First-principles data

r2SCAN shifted to the HSE06 gap gives NaBS2 [R-3c] an onset of direct absorption at 1 per μm of 3.55 eV, a calculated onset above band gap of 0.06 eV, an onset of direct absorption at 10 per μm of 3.97 eV, a direct absorption at 589 nm of 0.00 per μm and an efficiency of an ideal solar cell 0.5 μm thick by direct absorption of 1.0 %.
r²SCAN gives Ba2CaMg [P4mm] a magnetisation of 0.016 T and a spin polarisation at Fermi level of 32 %.
r²SCAN gives FeZr$_3$ [C2/m] an electrons per atom (filled shells, Zr 4d) of 3.1, a band centre from the Fermi level (filled shells, Zr 4d) of -1.60 eV, an electrons per atom (filled shells, Fe 3d) of 6.9 and a band centre from the Fermi level (filled shells, Fe 3d) of -2.01 eV.
r²SCAN gives GaInZrSc [P4mm] a colour CIELAB (L*) of 76, a colour CIELAB (a*) of 0.00, a colour CIELAB (b*) of 1 and a colour CIELAB (C*) of 1.
r2SCAN+rVV10 gives CuTlTe [P$\bar{6}$m2] a reflectance (450 nm) of 53 %, a reflectance (550 nm) of 43 %, a reflectance (633 nm) of 38 % and a reflectance (650 nm) of 37 %.
r²SCAN gives InPtTa$_6$ [Pm$\bar{3}$] an interband ε2 (3 eV) of 18 and an interband ε2 (5 eV) of 12.
r2SCAN+rVV10 predicts that AgSCl [Cm] has a distance to the next valence band of 0.30 eV.
r²SCAN predicts that K$_2$Si$_4$O$_9$ wadeite has a mean Bader charge (K) of 0.88 e, a mean Bader charge (Si) of 3.34 e and a mean Bader charge (O) of -1.68 e.
r2SCAN+U+rVV10 gives MnCaNaBr$_6$ [P312] a resistivity times mean free path along worst axis of 79.4 ×10⁻¹⁶ Ω m² and a spin polarisation of current of 100 %.
r2SCAN+U predicts that CrSbO$_4$ [P2$_1$/c] has a hole mass (along c) of 3.4 m_e and a hole mass (along b) of 15 m_e.
r²SCAN gives Sn$_{11}$La$_5$ [Immm] a resistivity times mean free path along worst axis of 75.1 ×10⁻¹⁶ Ω m².
r²SCAN predicts that Cr$_4$Mo$_3$W [Pmmm] has a calculated band gap of 0.00 eV.
r²SCAN gives ZnCo$_3$Y$_3$ [Cmcm] a formation energy of -0.17 eV per atom.
r2SCAN+rVV10 shifted to the HSE06 gap gives BaPrCuTe3 [Cmcm] a refractive index at long wavelengths of 2.85, an electronic permittivity of 8.13, a refractive index at 589 nm of 3.26, a birefringence at long wavelengths of 0.112, a birefringence at 589 nm of 0.287 and an onset of direct absorption at 1 per μm of 1.73 eV.
r2SCAN+U gives V$_7$O$_{13}$ [P1] a net magnetic moment of 0.45 μB per atom.
r²SCAN gives V$_2$CS [R$\bar{3}$m] a permittivity at 633 nm (ε1) of 0.14 and a permittivity at 633 nm (ε2) of 17.